Mn2TiCrZr2 (Cmcm) | r²SCAN (remark: doubtful: it includes the strain energy of another functional's geometry) | mixing enthalpy with respect to P63/mmc Zr2CrMn3 and P63/mmc Zr2CrTi3 60.27 meV/atom